Calculated properties

| crystal | system | functional | Hf-O Wiberg bond order (bond to the leaving group) | intrinsic atomic orbital charge on the central Hf [e] | intrinsic atomic orbital charge on the leaving O [e] |
|---|---|---|---|---|---|
| second TS in the aqueous Hf-O bond-breaking reaction between HF and the Hf(OH)F2-OHf(OH)3 cluster model of HfO2 | 3 further explicit waters, etchant at 1 mol/L, a path on which the metal first binds the new group; at this point: Hf-O breaks | ωB97M-V/SMD//B3LYP-D4 | 0.05 | 1.89 | -0.84 |